First-principles data

* NiAl (space group Pm-3m), Ir on Ni's site: r²SCAN QTAIM atomic charge q(Ir) -3.52 e, magnetic moment on the Ir atom 0 μ_B, relaxation volume 4.5 Å³, nearest Ir–Al separation 2.53 Å, nearest Ir–Ni separation 2.85 Å